Computed values

formula	space group	case	method	remark	result
AlAs (aluminum arsenide)	-	boron replacing aluminum, electrically neutral	HSE06 (partly with r²SCAN force constants) + T-matrix and Boltzmann transport	the same calculation in r2SCAN missed its lab check	defect density required to reduce the lattice thermal conductivity by 10% at 300 K 8.5e+18 cm^-3; defect density required to reduce the lattice thermal conductivity by 50% at 300 K 1.4e+20 cm^-3
clean AlN(0001) with N adatoms	-	reaction 2 N (adatoms) → N2(g) (desorption of a group V dimer) at two adatoms in neighbouring hollows (bare N and bare N), not counting the cost of moving one adatom there from the 2×2 pattern, 1.00 nm² cell	rev-vdW-DF2//r²SCAN+rVV10	not checked against measurements; the products lie above the transition state; the saddle covers only part of the step	overall energy barrier including desorption (largest rise from any state to a later one) 3.31 eV
the reaction Al(CH3)3* + MoCl5* → Al(CH3)3Cl* + MoCl4* on Mo(110)	-	-	RPBE//rev-vdW-DF2	this method puts whole depositions too far uphill; a pose with a barely broken bond is lower	surface reaction energy ΔE, each adsorbate in its own cell -0.64 eV
vacuum-separated ZrO2 (011) slab containing 12 cation planes and constructed from the non-centrosymmetric orthorhombic structure (space group Pca2_1)	-	polar c axis, F⁻ adsorption on the positive face and F-for-O substitution on the negative face, 1 of each per 38 Å² surface cell	r²SCAN+rVV10	not checked against measurements	average Bader charge per cation in cation layer 1 from the P+ surface 2.65 e; average Bader charge per cation in cation layer 2 from the P+ surface 2.66 e; average Bader charge per cation in cation layer 3 from the P+ surface 2.68 e; average Bader charge per cation in cation layer 4 from the P+ surface 2.67 e; average Bader charge per cation in cation layer 5 from the P+ surface 2.68 e; average Bader charge per cation in cation layer 6 from the P+ surface 2.68 e
quartz (silicon dioxide)	No. 154	gallium-carbon pair (Ga_Si–C_Si), charge 0, spin 1/2, about C1 symmetry, nucleus: Si with 4 O at 1.60 to 1.66 Å, 1.66 Å from the atom with the most spin	r²SCAN on HSE06 geometries	the isotropic part lacks core polarization	isotropic part of the ²⁹Si hyperfine tensor 42.0 MHz; b(²⁹Si) (A∥ = a + 2b) -0.78 MHz
InP (indium(III) phosphide)	No. 216	As solute atom at an P lattice site, coherent TB on (111),, twinned by rotation, not reflection, net charge 0	r²SCAN (VASP)	not checked against measurements; no larger than its uncertainty	change in the fault energy per 1% of sites (of the P sites, estimated for a dilute random solution) 0.1 mJ/m²
reaction Ru(dmpd)* + O* → Ru(CH3C(CH)CHC(CH2)CH3)* + OH* on Ru(10-15)	-	dmpd: 2,4-dimethylpentadienyl	harmonic transition-state theory on r²SCAN+rVV10//rev-vdW-DF2	the same calculation in rev-vdW-DF2 missed its lab check on barriers	200 °C forward rate constant per site at unit coverages, log10(k/s⁻¹) -3.9; 300 °C forward rate constant per site at unit coverages, log10(k/s⁻¹) -1.0; 400 °C forward rate constant per site at unit coverages, log10(k/s⁻¹) 1.1; lg(k_rev/s⁻¹) at 300 °C, site-normalised, unit coverages -2.8
reaction MnBr(CO)2(g) + e⁻ → Mn(CO)2⁺(g) + Br(g) + 2e⁻	-	-	CCSD(T)//ωB97X-D3(BJ)	not checked against measurements	thermochemical reaction threshold ΔE(0 K) 10.24 eV
Ir (iridium)	No. 225	unsupported (110) film with a thickness of 0.27 nm, made, 2 monolayers	PBEsol on rescaled r²SCAN geometries	-	density of states at the Fermi level 1.00 states/(eV atom)
an isolated pair of neutral Tc and In atoms	-	lowest electronic state found, positive if the In end is positive	scalar-relativistic r²SCAN	-	permanent dipole moment (PDM) at R = 0.35 Å -0.83 D; permanent dipole moment (PDM) at R = 0.4 Å -2.25 D; permanent dipole moment (PDM) at R = 0.45 Å -2.98 D; permanent dipole moment (PDM) at R = 0.5 Å -3.23 D; permanent dipole moment (PDM) at R = 0.6 Å -4.81 D; permanent dipole moment (PDM) at R = 0.7 Å -4.81 D
an O vacancy with added H near the interface of amorphous Al2O3 on amorphous In3GaZn2O8	-	1.3 Å into the amorphous Al2O3 from interface 1	HISS	one site in one model; shallow levels aren't counted; the passivant doesn't stay bonded at the defect; includes a wider rearrangement of the stack; its depth differs with its charge	only stable charge state within the gap of amorphous In3GaZn2O8 3 e
N substituting for O together with added F near the amorphous SiO2/amorphous InGaZnO4 interface (structural model 2)	-	z = 1.5 Å into amorphous InGaZnO4, with z = 0 at interface 1	DFT (r2SCAN)	one site in one model; an unsure charge correction; includes a wider rearrangement of the stack; not checked against measurements	F binding energy at fixed charge state q = +3 (free-atom reference, positive = bound) 4.08 eV; energy gain on capture of a free F atom (positive if bound), Fermi level at the a-InGaZnO4 valence band maximum 4.08 eV
wurtzite AlN with Li on 4.17% of the cation sites and P on 4.17% of the cation sites	-	stress-free, one quasi-random Al44Li2P2N48 cell, single domain	DFT (PBEsol)	not checked against measurements	33 component of the piezoelectric stress tensor e 1.60 C/m²; 31 component of the piezoelectric stress tensor e -0.64 C/m²; 15 component of the piezoelectric stress tensor e -0.33 C/m²; piezoelectric modulus e31,f of a laterally clamped film -1.13 C/m²
wurtzite AlN with 33.3% La on the cation sublattice	-	(0001) film, equibiaxial strain -2%, one SQS realization, cell contents Al32La16N48	DFT (r2SCAN)	the same calculation in HSE06 missed its lab check	theoretical electronic band gap (counting any defect levels) 2.3 eV
third transition state in the aqueous cleavage of the Si-N bond of Si(NH2)3-N(SiH3)2 (a cluster model of silicon nitride) by acetic acid	-	3 further explicit waters, etchant at 1 mol/L, associative path; at this point: Si-O forms	ωB97M-V/SMD//B3LYP-D4	-	Wiberg bond index (WBI) for the Si-N bond to the departing group 0.66; partial charge on the central Si from IAO population analysis 1.71 e; IAO charge on the leaving N -1.33 e; Wiberg index for the partially formed Si-O bond 0.16
first transition state in the aqueous cleavage of the Si-H bond of Si(SiH3)(PH2)(OH)-H (a cluster model of silicon with phosphorus) by water	-	3 further explicit waters, in pure water, associative path; at this point: Si-O forms and 2 H transfers	B3LYP-D4/C-PCM	-	length of the Si–H bond to the leaving group 1.494 Å; modulus of the imaginary frequency ω_i 604 cm^-1; Si-O distance (forming bond) 1.814 Å; angle between the incoming and leaving groups at the reaction center 92 °
electron-induced heterolytic cleavage PO2Br → POBr⁺ + O⁻ in the gas phase	-	-	CCSD(T)//ωB97X-D3(BJ)	not checked against measurements	thermochemical reaction threshold ΔE(0 K) 14.15 eV
am-Ga2O3	-	Ga atom (bonded to 4 O; 3.03 Å from the defect) at an O vacancy holding two H (charge +2; as one H on metal and a hydroxyl; the missing O was bonded to 3 Ga; nearest metals Ga at 1.8 Å, Ga at 1.9 Å, Ga at 2.4 Å, Ga at 3.1 Å and Ga at 3.5 Å)	LAK on r²SCAN geometries	such values missed their lab check; a learned potential made the glass; the sign means little, as η is near 1	⁷¹Ga quadrupolar coupling constant C_Q 17.5 MHz
NH2/NH-terminated amorphous Si3N4 (4.3 NH2/nm², 4.3 NH/nm²)	-	reaction [C2F3O2]* + HfCp(NMe2)3 → NMe2* + [C2F3O2]Hf(C5H5)(NMe2)2 (HfCp(NMe2)3 = (cyclopentadienyl)tris(dimethylamido)hafnium) at a full inhibitor layer of CF3COOH (bound by CF3COOH + NH2* → C2O2F3* + NH3; 3.4 per nm²), less one molecule per cell,, surface cell area 1.16 nm², p = 10 Pa	transition-state theory on ωB97M-V//r²SCAN+rVV10	not checked against measurements; a higher saddle may lie on the way; an unconfirmed saddle; its edge-sharing tetrahedra may be unusually reactive; one patch of a glass that a learned potential made; the slab has a lower form; with estimated vibrations	common logarithm of the net per-site reaction rate in s⁻¹ at 150 °C, competition from other reactions ignored -33.4; common logarithm of the net per-site reaction rate in s⁻¹ at 250 °C, competition from other reactions ignored -28.2; common logarithm of the net per-site reaction rate in s⁻¹ at 350 °C, competition from other reactions ignored -24.7
second intermediate in the aqueous cleavage of the Ge-H bond of Ge(GeH3)2(OH)-H (a cluster model of germanium) by OH⁻	-	3 further explicit waters, etchant at 1 mol/L, associative path; at this point: with the bond broken and a new group on the center	ωB97M-V/SMD//B3LYP-D4	-	partial charge on the central Ge from IAO population analysis 0.89 e; IAO charge on the leaving H -0.62 e
the reactant complex of the gas-phase reaction HfCl4 + cyclo[OSiH2OSiH2] → Hf(OSiH2OSiH2Cl)Cl3	-	singlet; second reactant: a molecular model of a siloxane ring of two Si; surface modeled: silica	ωB97X-D3(BJ)	-	ΔS(298 K, 1 bar) relative to separated reactants -144.5 J/(mol K); net Hirshfeld charge on the first reactant moiety -0.14 e
gas-phase reaction Al(OtBu)3 → Al(OH)(OtBu)2 + Me2C=CH2	-	-	ωB97M-V//PBE0-D3(BJ)	not checked against measurements	heat of reaction at 298 K (ΔH, negative if exothermic) 63.5 kJ/mol; ΔG_rxn at 298 K and 1 bar 5 kJ/mol; ΔG_rxn at 500 K and 1 bar -38 kJ/mol; ΔG_rxn at 700 K and 1 bar -81 kJ/mol
gas-phase reaction IrCl(cod) → IrCl + cod	-	cod: 1,5-cyclooctadiene	a collision-limit estimate on PBE0-D3(BJ)	not checked against measurements; spin-orbit coupling is treated only roughly	upper limit of log10 k∞ (k∞ in s⁻¹) at 200 °C -28.4; upper limit of log10 k∞ (k∞ in s⁻¹) at 300 °C -20.0; upper limit of log10 k∞ (k∞ in s⁻¹) at 400 °C -14.2
fluorinated rutile SnO2 (110) facet with 9.3 × 10¹⁴ F atoms/cm²	-	reaction SnH* + F* + SiH4(g) → SnH2* + SiH3F(g) at a top Sn atom (originally bonded to 5 O and 1 F), periodic surface cell, 1.29 nm² in area	rev-vdW-DF2//r²SCAN+rVV10	not checked against measurements; a state may be metastable; sensitive to the slab's thickness	ΔE of ligand uptake 1.15 eV
amorphous In-Ga-Zn-O (In:Ga:Zn = 2:1:2)	-	Zn atom (bonded to 4 O; 3.28 Å from the defect) at interstitial H (charge -1; as a hydroxyl; nearest metals Zn at 2.6 Å, In at 2.7 Å, In at 2.7 Å, In at 2.8 Å and Zn at 3.0 Å)	LAK on r²SCAN geometries	such values missed their lab check; a learned potential made the glass; metals trap two of the electrons, and in HSE06 such forms are almost never as stable as charge +1; includes a lasting rearrangement of the glass	⁶⁷Zn NMR quadrupolar coupling parameter C_Q 32.1 MHz
(110)-oriented rutile TiO2 with a bare surface	-	etch step COF2(g) → COF (on 1 O) + F (on 1 Ti) (COF2 breaking its C-F bond), periodic surface cell, 1.15 nm² in area	rev-vdW-DF2//r²SCAN+rVV10	not checked against measurements; sensitive to the slab's thickness	binding energy of the reactant on the surface before reaction (negative if bound) -0.57 eV; product energy with respect to the separated reactants -1.61 eV
gaseous TaCl3(NH2)⁻	-	singlet, anion of: amidotrichlorotantalum	ωB97X-D3(BJ)	-	zero-point vibrational energy (ZPVE) 0.774 eV; minimum harmonic frequency ω_min 50 cm^-1; max. harmonic vib. freq. 3696 cm^-1
CH3NH adsorbed on Si-terminated PtSi(011) (axes b < a < c)	-	-	rev-vdW-DF2	this method missed its lab check	formation energy relative to CH4(g), NH3(g) and H2(g) -0.32 eV
an antiparallel bilayer of HfSe2 in AbC AcB stacking	-	sites lettered from the bottom, anions in capitals, doped by two symmetric gates, carriers at 300 K, atoms held fixed, steps are vacuum above minus below, each extrapolated to the plane midway between the outermost atoms	rev-vdW-DF2 with spin-orbit coupling	the same calculation in r2SCAN+rVV10 missed its lab check	potential step at a hole density of 3×10¹³ cm⁻² 47.3 mV; potential step at a hole density of 1×10¹³ cm⁻² 56.6 mV; potential step at a hole density of 0.3×10¹³ cm⁻² 68.1 mV; step in electrostatic potential with no mobile charge carriers 78.4 mV; ΔV at n_e = 0.3×10¹³ cm⁻² 60.3 mV; ΔV at n_e = 1×10¹³ cm⁻² 37.2 mV
6-atom tin nucleus on the surface of monolayer WSe2	-	unreacted on the surface	r²SCAN+rVV10	this method missed its lab check; the flat form isn't level	energy of the heaped or upright form less the flat-lying form -1.10 eV
aqueous cleavage of the Si-B bond of Si(OH)3-BH3⁻ (a cluster model of boron-doped silicon) by HF	-	3 additional explicit water molecules, 1 M etchant, direct pathway without adduct formation	ωB97M-V/C-PCM//B3LYP-D4	this method missed its lab check	Gibbs free energy of activation ΔG‡ at 25 °C for the greatest climb from the reactants or any previously reached minimum 72.6 kJ/mol; log10 of the Eyring rate constant per bond (s⁻¹) at 25 °C and 1 M etchant 0.1
WCoB	No. 62	at the r2SCAN equilibrium geometry, lattice constants ordered b < a < c	PBEsol + Boltzmann transport with a constant mean free path	the same calculation in r2SCAN missed its lab check	ordinary R_H at 295 K (H ∥ a, low-field limit, negative if electron-like) 6.30 ×10⁻¹⁰ m³/C; 295 K ordinary Hall coeff. (low field, B along b, − for electrons, + for holes) 6.37 ×10⁻¹⁰ m³/C; ordinary part of the weak-field Hall coefficient at 295 K for H//c (R_H < 0 if electron-like) -7.64 ×10⁻¹⁰ m³/C; orientationally averaged weak-field ordinary Hall coefficient at 295 K 1.68 ×10⁻¹⁰ m³/C